First-principles data

PBE+D3(BJ) run on In8TeSSe6 in R3m, -2% biaxial strain in the (0001) plane finished: hole effective mass mh* harmonically averaged over directions = 0.206 m₀, ΔE vs. the undeformed cell = 5.746 meV per atom, mean biaxial stress (tension positive) = -1.595 GPa
WC run on HfSiO4 in P-421m, at 2.5 GPa finished: hole effective mass mh* harmonically averaged over directions = 2.140 m₀
GLLB-SC run on tetragonal lead titanate finished: hole effective mass mh* harmonically averaged over directions = 0.550 m₀
GGA-PBEsol run on GaBAs2 in P-4m2 finished: hole effective mass mh* harmonically averaged over directions = 0.159 m₀
GGA-PBE run on sodium orthostannate in P-1, ε_[001] = +2%, uniaxial (remark: doubtful) finished: hole effective mass mh* harmonically averaged over directions = 7.468 m₀
r²SCAN run on SiGe in Imm2, +1% biaxial strain in the (010) plane finished: hole effective mass mh* harmonically averaged over directions = 0.154 m₀
optB88-vdW run on In2GaAl3P6 in P-4m2, -2% biaxial strain in the (110) plane finished: hole effective mass mh* harmonically averaged over directions = 0.269 m₀
PW91 run on Cd4SeTe3 in P3m1, +2% biaxial strain in the (0001) plane finished: hole effective mass mh* harmonically averaged over directions = 0.145 m₀
GGA-PBEsol run on ordered Si0.5Ge0.5O2 in P2_1/c, (001)-plane biaxial strain: +2.25%, cell clamped out of plane finished: hole effective mass mh* harmonically averaged over directions = 1.315 m₀
r2SCAN+rVV10 run on LiH2N in I-4, P = 2 GPa finished: hole effective mass mh* harmonically averaged over directions = 3.993 m₀
GGA-PBE run on LiBPbO4 in I-4 finished: hole effective mass mh* harmonically averaged over directions = 2.761 m₀, Hill-averaged shear modulus GH = 34.08 GPa, VRH Young's modulus = 88.28 GPa, elastic stiffness c11 = 124.8 GPa, elastic stiffness c12 = 44.54 GPa
DFT-LDA run on Hf3Si3N8 in Imm2, P = 4 GPa (remark: doubtful) finished: hole effective mass mh* harmonically averaged over directions = 2.418 m₀
GGA-PBEsol run on Pb2P2O7 in P21/c, +3% biaxial strain in the (001) plane finished: hole effective mass mh* harmonically averaged over directions = 1.166 m₀, ΔE vs. the undeformed cell = 4.580 meV per atom, mean biaxial stress (tension positive) = 1.774 GPa
r²SCAN run on cadmium yttrium niobium oxide (Cd2YNbO6) in Cc (remark: doubtful) finished: hole effective mass mh* harmonically averaged over directions = 5.194 m₀
GFN1-xTB (tight binding) run on h-boron nitride, ε_[1-100] = +0.75%, uniaxial (remark: doubtful) finished: hole effective mass mh* harmonically averaged over directions = 1.257 m₀
GGA-PBEsol run on In2AlP2Sb in Imm2, ε_[001] = +2%, uniaxial (remark: doubtful: the gap is so narrow that the bands may be inverted) finished: hole effective mass mh* harmonically averaged over directions = 0.075 m₀
r2SCAN+SOC run on yttrium indium fluoride (YInF6) in P4/mmm, biaxial ε∥ = -1.5%, (110) plane (remark: doubtful) finished: hole effective mass mh* harmonically averaged over directions = 3.430 m₀
GGA-PBEsol run on tantalum vanadium oxide (TaVO5) in Pnma, biaxial ε∥ = -3.6%, (001) plane (remark: doubtful) finished: hole effective mass mh* harmonically averaged over directions = 1.844 m₀
DFT-LDA run on tin scandium tantalum oxide (Sn2ScTaO6) in Pmm2 finished: hole effective mass mh* harmonically averaged over directions = 0.455 m₀
GGA-PBEsol run on ScGaP2O8 in P-4, biaxial ε∥ = -1%, (001) plane (remark: doubtful) finished: hole effective mass mh* harmonically averaged over directions = 5.946 m₀
r2SCAN+D3(BJ) run on trigonal selenium in P3_221, -2.25% strain along [11-20], no Poisson relaxation (remark: doubtful) finished: hole effective mass mh* harmonically averaged over directions = 0.359 m₀ [expt.: unstrained Se (trigonal, P3121): hole mass 1.4 m_e (density-of-states)]
GGA-PBE run on lead tin titanium oxide (Pb2SnTiO6) in P4mm finished: hole effective mass mh* harmonically averaged over directions = 0.644 m₀, Hill-averaged shear modulus GH = 34.75 GPa, VRH Young's modulus = 91.72 GPa, elastic stiffness c11 = 236.6 GPa, elastic stiffness c12 = 64.68 GPa
r²SCAN run on TlGeI3 in R3m, +1.6% strain along [0001], no Poisson relaxation finished: hole effective mass mh* harmonically averaged over directions = 0.224 m₀, ΔE vs. the undeformed cell = 0.155 meV per atom, axial stress under uniaxial loading (tensile positive) = 0.142 GPa
SCAN run on Na3ScF6 in Fm-3m, on the lattice of Na3AlF6 (remark: doubtful: a control may not isolate what it is meant to, or may not be quite as described) finished: hole effective mass mh* harmonically averaged over directions = 3.029 m₀
r2SCAN+D3(BJ)-ATM run on YInAlGaO6 in R3, biaxial ε∥ = +0.5%, (0001) plane finished: hole effective mass mh* harmonically averaged over directions = 2.232 m₀
rev-vdW-DF2 run on gallium telluride, sheet finished: hole effective mass mh* harmonically averaged over directions = 1.962 m₀
GLLB-SC run on HfZr2GeO8 in Imm2 finished: hole effective mass mh* harmonically averaged over directions = 2.401 m₀
PBEsol+D3 run on magnesium metasilicate in R32, ε_[1-100] = +1.2%, uniaxial (remark: doubtful) finished: hole effective mass mh* harmonically averaged over directions = 2.622 m₀
DFT-LDA run on titanium orthosilicate in Cmmm, (001)-plane biaxial strain: +1%, cell clamped out of plane finished: hole effective mass mh* harmonically averaged over directions = 1.794 m₀, ΔE vs. the undeformed cell = 3.213 meV per atom, mean biaxial stress (tension positive) = 5.625 GPa
GGA-PBE run on sodium lithium aluminum selenide (NaLiAl2Se4) in C222_1 finished: hole effective mass mh* harmonically averaged over directions = 0.879 m₀
GGA-PBE run on zinc hafnium titanium oxide (Zn2HfTiO6) in C2/m finished: hole effective mass mh* harmonically averaged over directions = 0.853 m₀
AM05 run on beryllium zinc sulfide (BeZnS2) in R3m finished: hole effective mass mh* harmonically averaged over directions = 0.471 m₀